First-principles data

compound & system & theory & remark & result \\
\hline
diamond (C) & interstitial hydrogen, total magnetization (μB): 1 for q = 0, 0 for q = -1 & DD-r²SCAN & - & transition level above valence band (0/-1) 4.12 eV; transition level below conduction band (0/-1) 1.47 eV \\
cleavage of hydrogen from surface-bound CH$_3$CH(CH$_2$)CH$_3$, with CH$_3$C(CH$_2$)CH$_3$ and H both staying adsorbed, on Al$_3$Ta(110) terminated by aluminum & - & rev-vdW-DF2 & not checked against measurements & reaction energy (each species adsorbed separately) 0.73 eV \\